ZrRuCuZn (space group Pmmm) | HSE | density of states within about 0.2 eV of the Fermi level 0.564 states/eV per atom | mean Fermi velocity 4.287 10⁵ m/s
MgCdHg2Se4 (space group I-42m), +0.8% uniaxial strain along [100] | PBE0 | volume 28.5 Å³/atom
L12 InAg3, [001], [110] shear strain component = +3.38% | PET-MAD-S 1.6 (machine-learned potential) | lowest optical phonon at the zone centre (negative if imaginary) 90.64 cm⁻¹
K2HOCl (space group P2_1/m, monoclinic) | HSE | computed smallest direct gap 5.511 eV
dihafnium sulfide (space group P6_3/mmc, hexagonal), (10-10)-plane biaxial strain: +2.4%, cell clamped out of plane | LDA (remark: doubtful) | density of states within about 0.2 eV of the Fermi level 0.508 states/eV per atom
ZrSr2Ba4O8 (space group I4/mmm, tetragonal) | SevenNet-0 (machine-learned potential) | volume 20.3 Å³/atom
ordered In0.2Ga0.6Al0.2N (space group R3m, rhombohedral) | r²SCAN | density 5.834 g/cm³ | mean distance to the nearest neighbour 1.943 Å | lattice constant a 3.227 Å | lattice constant c 39.87 Å | mean distance from the N site to its 4 nearest neighbours 1.984 Å
PbGeSi (space group C2/m, monoclinic) | PET-OMat-S (machine-learned potential) | shear modulus (Hill average) 21.45 GPa | Young's modulus (Hill average) 56.13 GPa | Poisson's ratio (Hill average) 0.309 | longitudinal speed of sound in a polycrystal 3.562 km/s | transverse speed of sound in a polycrystal 1.874 km/s | elastic Debye temperature 205.7 K
GeHfO3 (space group R3m, rhombohedral) | GGA-PBEsol | hole mass (harmonic mean over directions) 1.400 m_e | shear modulus (Hill average) 48.04 GPa | Young's modulus (Hill average) 128.0 GPa | elastic constant C11 248.4 GPa | elastic constant C12 139.6 GPa
In2Zr4CO (space group P-3m1, trigonal) | GGA-PBEsol (remark: without LO-TO splitting) | highest zone-center phonon 591 cm-1
Cs2KSc3Te6 (space group C2/m) | HSE | computed band gap 1.63 eV
RhPtLa2P2 (space group P-6m2, hexagonal) | r²SCAN | formation energy -1.48 eV/atom